Computed values

At the r2SCAN level, an O vacancy with added F near the interface of SiO2 on relaxed Si0.25Ge0.75(001) (0.0 Å into the amorphous SiO2 from interface 1) (remark: one site in one model; shallow levels aren't counted; its depth differs with its charge) shows a preferred charge state in the p-type limit (Fermi level at the Si0.25Ge0.75 VBM) of 1 e and a q(E_F = E_CBM), Si0.25Ge0.75 of -1 e.